At the ωB97M-V//ωB97X-D3(BJ) (ωB97X-V for some structures) level, the gas-phase reaction Ru(C6H6) + Si(OH)(NH2)3 → RuH(OSi(NH2)3)(C6H6) (second reactant: a molecular model of a silanol on nitride; surface modeled: silicon nitride) (remark: not checked against measurements; the new group bends back onto the metal, which a surface may not allow) shows a H(products) − H(reactants) at 298 K of -216.9 kJ/mol, a ΔG<sub>rxn</sub> (100 °C, 1 bar) of -141.0 kJ/mol, a ΔG<sub>rxn</sub> (200 °C, 1 bar) of -119.6 kJ/mol, a ΔG<sub>rxn</sub> (300 °C, 1 bar) of -98.1 kJ/mol and a ΔG<sub>rxn</sub> (400 °C, 1 bar) of -76.5 kJ/mol.
According to r²SCAN+rVV10 on r²SCAN geometries, an interstitial Ge atom in a-SiOₓ (x = 1.5) (midgap Fermi level) (remark: not checked against measurements; the glass is a bond-switching model; no lower charge was tried) has an energetically favoured charge state of 0.00 e.
According to BEEF-vdW on rescaled rev-vdW-DF2 geometries, outward diffusion of C at the stepped Ru(10-15) surface (1.0 C atoms/nm², from its most stable site 2.15 to 4.3 Å deep to that up to 2.15 Å deep) (remark: the same calculation in rev-vdW-DF2 missed its lab check) has a zero-point-exclusive overall barrier height of 1.51 eV.
According to HSE06 on r²SCAN geometries, an O atom (bonded to 2 Ga and 1 Zn; 2.56 Å from the defect) at interstitial H (charge -1; as H on metal; nearest metals Zn at 1.7 Å, Zn at 1.8 Å, Ga at 3.1 Å, Zn at 3.1 Å and Ga at 3.2 Å) in amorphous In-Ga-Zn-O (In:Ga:Zn = 3:2:1) (remark: such values missed their lab check; a learned potential made the glass; usually not the lowest form at this charge) has a C_Q (e²qQ/h) of ¹⁷O of 5.78 MHz.